Crystal  Space group  Functional  Result
orthorhombic Br5 Cs1 Pu2  No. 71  r2SCAN+rVV10  magnetisation μ0M 0.52 T
monoclinic Ge3 Y3 Zn1  No. 12  DFT (r2SCAN)  magnetisation μ0M 0.029 T; spin polarization at EF -2 %
triclinic As2 S1 Te2  No. 2  r2SCAN+rVV10  n-type DOS effective mass 0.69 m_e; effective conduction band density of states (300 K) 1.5e+19 cm^-3; ΔE to next CB 0.66 eV; hole effective mass mp* 0.76 m_e; valence-band density-of-states effective mass 1.3 m_e; NV (300 K) 3.8e+19 cm^-3
orthorhombic Co1 Fe6 Pd5  No. 71  DFT (r2SCAN)  magnetization M 1.84 μB per atom
monoclinic Ag3 O4 Ta1  No. 15  DFT (r2SCAN)  mean atomic volume 15.5 A^3/atom
tetragonal Ge1 Hg2 S4  No. 82  DFT (r2SCAN)  computed band gap Eg 1.40 eV
triclinic La7 Nb3 O30 W4  No. 2  DFT (r2SCAN)  me* 8.10 m_e
triclinic Ge1 Li2 O4 Rb2  No. 2  DFT (r2SCAN)  n-type DOS effective mass 0.44 m_e; effective conduction band density of states (300 K) 7.3e+18 cm^-3; ΔE to next CB 1.85 eV; hole effective mass mp* 5.6 m_e; valence-band density-of-states effective mass 8.2 m_e; NV (300 K) 5.9e+20 cm^-3
monoclinic C12H14N8S2  No. 15  r2SCAN+rVV10  zz component of the S electric-field-gradient tensor in its principal axis system -23.7 ×10²¹ V/m²; S-site field-gradient asymmetry parameter 0.82; absolute value of eQV_zz/h at the sulfur nucleus 39.8 MHz; highest S NQR frequency 22.0 MHz
MgIn2VF6  Fm-3m  r2SCAN+U  band-gap shift per unit pressure -12.8 meV/GPa; computed dE_g/d ln V 1.01 eV; computed volume deformation potential of the minimum direct band gap 1.01 eV; normalized volume derivative of the magnetic moment, (V/M)(dM/dV) 0.01; hydrostatic bulk modulus 79.0 GPa
monoclinic Ca3 Ga2 Zn4  No. 12  DFT (r2SCAN)  Bader volume averaged over Ca sites 14.2 Å^3; Bader volume averaged over Zn sites 23.5 Å^3; Bader volume averaged over Ga sites 26.9 Å^3
orthorhombic NaH2PO4·2H2O  No. 19  DFT (r2SCAN)  minimum hydrogen–oxygen bond distance d_min 0.97 Å; minimum phosphorus–oxygen bond distance d_min 1.50 Å; minimum sodium–oxygen bond distance d_min 2.31 Å